Calculated properties

Compound; Space group; System; Functional; Remark; Result
2-atom W nanocluster on a single-layer 1T-HfS2 nanosheet; -; unreacted with the surface; rev-vdW-DF2; "the same calculation in r2SCAN+rVV10 missed its lab check; rests on an intact structure that is metastable against reacting with the surface"; energy of the heaped or upright form less the flat-lying form 0.76 eV
amorphous SiO2 surface bearing 4.1 OH groups per nm²; -; "reaction O-H* + Ru(EtCp)2 → O-Ru(EtCp)* + EtCpH (Ru(EtCp)2 = bis(ethylcyclopentadienyl)ruthenium) at a full inhibitor layer of butyl(dimethylamino)dimethylsilane (bound by SiMe2(nBu)(NMe2) + H* → SiC6H15* + C2H7N; 2.1 per nm²), less one molecule per cell,, 1.45 nm² cell, gas at 10 Pa"; transition-state theory on ωB97M-V//r2SCAN+rVV10; "not checked against measurements; an unconfirmed saddle; one patch of a glass that a learned potential made; the slab has a lower form; with estimated vibrations"; "Arrhenius activation energy of the reaction from the adsorbed state (250 °C) 2.31 eV; log10 of the rate constant of the reaction from the adsorbed state in s⁻¹ (250 °C) -10.3; log10 of the reverse rate constant in s⁻¹ (250 °C) 7.3; log10 of the reaction probability per collision (250 °C) -20.7"
wurtzite AlN; P6_3mc; O(N) center, charge -1; r²SCAN; such values missed their lab check; initial-state N 1s binding-energy shift from the perfect crystal (one atom 4.2 Å from the defect's centre) -0.89 eV
the Ti adatom on Si/Ti-terminated Mn5Si3-type Ti5Si3(10-10); -; ideal cut, lowest-energy termination; GGA-PBEsol; "not checked against measurements; uses lower magnetic states in which it wasn't relaxed"; effective formation energy (against the bulk, stoichiometric crystal at 300 °C) 0.46 eV
gaseous YCp3; -; name: tris(cyclopentadienyl)yttrium; ωB97M-V//ωB97X-D3(BJ); -; change in the cation's energy on relaxing from the neutral's geometry -0.10 eV
bare amorphous Al2O3 surface; -; "reaction MoO2Cl2 → MoO2Cl* + Cl* at a full inhibitor layer of (dimethylamino)trimethylsilane (bound by SiMe3(NMe2) → SiC4H12N* + CH3*; 0.9 per nm²), 1.11 nm² cell, gas at 10 Pa"; transition-state theory on rev-vdW-DF2//r2SCAN+rVV10; "not checked against measurements; one patch of a glass that a learned potential made; with estimated vibrations"; "Arrhenius activation energy of the reaction from the adsorbed state (400 °C) 1.29 eV; log10 of the rate constant of the reaction from the adsorbed state in s⁻¹ (400 °C) 3.5; log10 of the reverse rate constant in s⁻¹ (400 °C) 7.6; log10 of the forward rate per site in s⁻¹, ignoring the reverse reaction (400 °C) -0.3"
C solute at the Σ5(001) twist GB in bcc Mo; -; interstitial, 2.01 solute atoms per nm²; LAK + Landauer transport; "the same calculation in r2SCAN missed its lab check on pure metals' clean boundaries; may not be converged"; "specific resistance added to the clean boundary's 0.24 fΩ m²; specific resistance 1.43 fΩ m²; mean electron reflection probability 63.0 %; Landauer conductance per area 0.4421 ×10¹⁵ S/m²"
cubic Ir; Fm-3m; free-standing (110) slab, 0.68 nm thick,, 5 atomic layers, with 9.5 H atoms/nm² adsorbed in an ordered layer on the top face, 300 K, current along [001]; r²SCAN; "not checked against measurements; magnetic here, unlike the bulk, perhaps spuriously; functionals differ widely on its moments"; "ballistic conductance per width (Fermi level shifted by -0.2 eV) 8.60 G₀/nm; ballistic conductance per width (Fermi level shifted by -0.1 eV) 8.83 G₀/nm; ballistic conductance per width (Fermi level shifted by +0.1 eV) 9.74 G₀/nm; ballistic conductance per width (Fermi level shifted by +0.2 eV) 10.3 G₀/nm"
HfI4 on p(2×1)-O/W(110), 0.5 ML O in threefold hollows; -; coverage 0.88 per nm², intact; vdW-DF2; -; shortest bond from adsorbate Hf to surface O 2.10 Å
elementary step Al(N(CH3)2)2* + RuCl2(CO)3* → Al(N(CH3)2)2Cl* + RuCl(CO)3* over RuAl(100) with Al termination; -; -; harmonic transition-state theory on r2SCAN+rVV10//rev-vdW-DF2; "the same calculation in rev-vdW-DF2 missed its lab check on barriers; close to its periodic image, so may depend on the cell's size; a lower path, on which other bonds change too, may exist; a lower minimum lies just before the saddle"; "log10 of the forward rate constant in s⁻¹ (200 °C, per site at unit coverages) 11.1; log10 of the forward rate constant in s⁻¹ (300 °C, per site at unit coverages) 11.4; log10 of the forward rate constant in s⁻¹ (400 °C, per site at unit coverages) 11.5"
polar orthorhombic (Pca21) HfO2 with uncompensated vacancies on 3.12% of the O sites; -; (111) film at +2% biaxial strain, Hf32O62 cell, single domain, axis 1 the long one and 3 along the polarization as counted from fluorite; GGA-PBEsol; not checked against measurements; piezoelectric constant d33,f of a clamped film (along its normal) -0.75 pm/V
gaseous LaCp2(NMe2); -; -; PBE0-D3(BJ); -; "shortest La-C distance (centre to ligand) 2.778 Å; longest La-C distance (centre to ligand) 2.861 Å; La-N distance (centre to ligand) 2.261 Å; intrinsic atomic orbital charge on the central La 1.13 e; Bader charge on the central La 1.91 e"
bare β-Ga2O3(010); -; "surface Ga atom (bonded to 3 O, and to N of the adsorbate; 0.1 Å above the adsorbate-free surface's top heavy atom) beside the adsorbed product of the step SiMe3(NMe2) → SiMe3* + NMe2*, coverage 0.73 per nm²"; PBEsol ΔSCF on r2SCAN+rVV10 geometries; "its lab check passed, but had no case like this; the surface is metastable, as it has a lower form; the product may have lower forms"; core-level Ga 2p3/2 binding-energy shift (relative to the substrate's own line) 0.57 eV
an N dangling bond (backed by two Si and one Ga) near the interface of Si3N4 on the polar faces of GaN; -; 1.5 Å into the amorphous Si3N4 from interface 1, the Ga face, (0001), of GaN against Si3N4, total charge 0, reaction: N• + H2 → N-H + H; r2SCAN + transition-state theory with a kT/h prefactor; "one path at one site in one model; the released atom ends up bonded, not free; not checked against measurements"; "log10 of the zero-point-corrected reverse rate per second (at 125 °C) -7.7; log10 of the zero-point-corrected reverse rate per second (at 400 °C) 0.9"
cubic Al2 Au1; Fm-3m; fluorite-type structure, in tension along [110], other stresses relaxed; r²SCAN; not checked against measurements; engineering tensile strain at the peak stress 17.5 %
amorphous InGaZnO4; -; O atom (bonded to 1 In and 2 Ga at 1.81 to 2.09 Å), defect-free, quenched sample 5; r2SCAN with semicore states; "such values missed their lab check; a learned potential made the glass"; quadrupole coupling C_Q of ¹⁷O 5.42 MHz
RhCl* dissociation to Rh* and Cl* on the Rh(111) surface; -; -; harmonic transition-state theory on rev-vdW-DF2; this method missed its lab check on barriers; "log10 of the forward rate constant in s⁻¹ (200 °C) 10.1; log10 of the forward rate constant in s⁻¹ (300 °C) 10.5; log10 of the forward rate constant in s⁻¹ (400 °C) 10.8; log10 of the backward rate constant in s⁻¹ (300 °C, per site at unit coverages) 10.6"
free-standing (01-11) film of 6 cation layers cut from hexagonal (P-3m1) La2O3; -; indexed on a 3.9 × 3.9 × 6.1 Å cell, 2×1 cell, with 3 H2O taken up on each face per 55 Å² cell; r2SCAN on r2SCAN+rVV10 geometries; the same calculation in r2SCAN+rVV10 missed its lab check; "surface energy (mean of both faces, relative to the crystal and free H2O at 0 K) -0.40 J/m2; energy change from the bare film (per H2O taken up, negative if favorable) -1.311 eV"
gas-phase dissociation InCl2(NEt2)⁻ → InCl2⁻ + NEt2; -; -; ωB97M-V//ωB97X-D3(BJ); not checked against measurements; dissociation energy at 0 K 0.85 eV
gas-phase reaction ScCl3(AsH3) → ScCl3 + AsH3; -; -; a collision-limit estimate on PBE0-D3(BJ); not checked against measurements; "log10 of an upper bound on the high-pressure rate constant in s⁻¹ (200 °C) 8.3; log10 of an upper bound on the high-pressure rate constant in s⁻¹ (300 °C) 9.8; log10 of an upper bound on the high-pressure rate constant in s⁻¹ (400 °C) 10.9"
the aqueous cleavage of the Si-N bond of Si(OPO(OH)2)(OH)2-NHSiH3 (a cluster model of nitride in phosphoric acid) by acid hydrolysis with H3O⁺; -; 3 further explicit waters, etchant at 1 mol/L, associative path; ωB97M-V/C-PCM//B3LYP-D4; "this method missed its lab check; ωB97M-V's Si-N barriers are far below those from measured etch rates"; "Gibbs energy barrier at 25 °C (largest rise from the reactants or any minimum reached first) 26.3 kJ/mol; log10 of the Eyring rate per bond in s⁻¹ (25 °C, 1 mol/L of etchant) 8.2"
the gas-phase dissociative ionization e⁻ + Pt(PF3)2 → Pt(PF3) + PF3⁺ + 2 e⁻; -; -; B2GP-PLYP-D3(BJ)//ωB97X-D3(BJ); not checked against measurements; thermochemical threshold energy at 0 K 13.21 eV
CH3OH* fragmentation step giving CH3* + OH* on an Al3Sc(111) slab with an Al/Sc mixed termination; -; -; harmonic transition-state theory on optB88-vdW//rev-vdW-DF2; the same calculation in rev-vdW-DF2 missed its lab check on barriers; "log10 of the forward rate constant in s⁻¹ (200 °C) 2.9; log10 of the forward rate constant in s⁻¹ (300 °C) 4.7; log10 of the forward rate constant in s⁻¹ (400 °C) 6.0; log10 of the backward rate constant in s⁻¹ (300 °C, per site at unit coverages) -8.6; log10 of the reaction probability per collision from the gas (300 °C) -3.2"
zinc-blende SiGe; F-43m; vacancy of Si, an ordered alloy, charge -3, spin 1/2, about C2v symmetry, nucleus: Ge with 3 Si at 2.43 to 2.47 Å, with the most spin, mean of 2 alike; PBEsol on HSE06 geometries; the isotropic part lacks core polarization; "isotropic ⁷³Ge hyperfine coupling a -147 MHz; axial ⁷³Ge hyperfine coupling b (A∥ = a + 2b) -5.07 MHz"